First-principles data

formula & symmetry & method & result \\
\hline
HfNb2Au6 & R-3m & r²SCAN & interband imaginary permittivity ε″ at 0.5 eV 18; interband imaginary permittivity ε″ at 0.75 eV 29; interband imaginary permittivity ε″ at 1 eV 32; interband imaginary permittivity ε″ at 1.25 eV 46; interband imaginary permittivity ε″ at 1.5 eV 56; interband imaginary permittivity ε″ at 2 eV 32 \\
Ba$_{3}$In$_{2}$Ge$_{4}$ & #12 & r²SCAN & plasma energy ħω_p 3.20 eV; rms Fermi velocity ⟨v_F²⟩^(1/2) 5.20 ×10⁵ m/s; ρ$_{0λ}$ product 25.8 ×10⁻¹⁶ Ω m²; ħω_p,min 2.84 eV; maximum plasma frequency 3.59 eV; best-axis ρλ 21.0 ×10⁻¹⁶ Ω m² \\
La2MnCuAs2O2 & P-4m2 & r²SCAN & interband imaginary permittivity ε″ at 0.5 eV 7.0; interband imaginary permittivity ε″ at 0.75 eV 7.5; interband imaginary permittivity ε″ at 1 eV 0.90; interband imaginary permittivity ε″ at 1.25 eV 0.33; interband imaginary permittivity ε″ at 1.5 eV 0.39; interband imaginary permittivity ε″ at 2 eV 2.3 \\
SrRu$_{2}$Sb$_{2}$ & #139 & r²SCAN & Ru 4d orbital occupancy per atom 7.7; occupied Ru 4d band center relative to the Fermi level -2.22 eV; Sb 5s orbital occupancy per atom 1.6; occupied Sb 5s band center relative to the Fermi level -10.30 eV; Sb 5p orbital occupancy per atom 3.5; occupied Sb 5p band center relative to the Fermi level -3.95 eV \\